Simulation summary

niobium silicide (Nb3Si2) (space group P4/mbm), (100) surface, slab thickness = 10.1 Å / optB88-vdW (remark: doubtful: it includes the strain energy of another functional's geometry) / surface formation energy: 2.54 J/m2
zirconium titanium tantalum nitride (ZrTi2TaN4) (space group P2/m), antimony substitutional on tantalum, sublattice concentration 1/4 / r2SCAN+D3(BJ) / electronic DOS in a window of about ±0.4 eV centered on the Fermi energy: 0.383 states/eV per atom
Nb2Hf2CN3(110) surface (space group P2/m), slab thickness = 5.3 Å / HISS / electronic DOS in a window of about ±0.2 eV centered on the Fermi energy: 0.178 states/eV per atom
Ca-Fe-Ni compound CaFe2Ni3 (space group P6/mmm), neutral iron monovacancy, 36-atom simulation cell, with respect to the elemental phases / BEEF-vdW (remark: doubtful: it includes the strain energy of another functional's geometry) / formation enthalpy: 0.57 eV
alpha-PbCl2(001) surface, slab thickness = 5.0 Å / LDA / E_vac − E_VBM: 7.25 eV
Mn-Sn-Pb compound MnSnPb (space group Ima2) / r2SCAN (remark: doubtful: it includes the strain energy of another functional's geometry) / mixing energy relative to MnSn2 and MnPb2 in the I4/mcm structure: 40.40 meV/atom
Al2Cu2NiIrTi2 (space group P-4m2), cadmium substitutional on copper (site 1 of 2), sublattice concentration 1/8 / PET-OMAD-S (machine-learned potential) / energy of substitution: 1.17 eV
U-Pt-In compound U2Pt2In (space group P42/mnm) / GAM / magnetic moment: 1.05 μB/atom
lutetium indium arsenide (LuIn8As9) (space group Cm), middle impurity pair / r2SCAN0+SOC (remark: doubtful: it includes the strain energy of another functional's geometry) / pair interaction energy (negative = attractive): -0.028 eV
enargite-type Cu3SbS4, silicon substitutional on copper (site 1 of 2), sublattice concentration 1/12 / HSE06 / electronic DOS in a window of about ±0.4 eV centered on the Fermi energy: 0.116 states/eV per atom
cadmium bismuth selenide (Cd7BiSe8) (space group Cm), dopants on nearby sites / PBEsol / calculated largest spacing between adjacent energy levels near the Fermi level: 0.922 eV / calculated HOMO-LUMO energy gap ΔEHL: 0.000 eV
holmium cobalt germanide (HoCoGe2) (space group Cmcm), (001) surface, slab thickness = 4.1 Å / PBEsol (remark: doubtful) / electronic DOS in a window of about ±0.2 eV centered on the Fermi energy: 2.148 states/eV per atom / spin polarization near the Fermi level: -60.60 %